At the r²SCAN level, Zr₂Ni₂GaSb (space group I4̄2d) shows an electronic permittivity of 19.8, an ionic permittivity of 5.50, a refractive index of 4.45, a birefringence of 0.008, a reflectance below the gap of 0.401 and an electronic polarisability of 22.2 Å³ per formula unit.
According to r2SCAN and r2SCAN+rVV10, CsCu₂I₃ (space group Cmcm) (remark: has imaginary modes) has an electronic permittivity of 4.20, a refractive index of 2.05, a birefringence of 0.078, a reflectance below the gap of 0.118, an electronic polarisability of 25.0 Å³ per formula unit and a highest polar longitudinal frequency of 158 cm-1.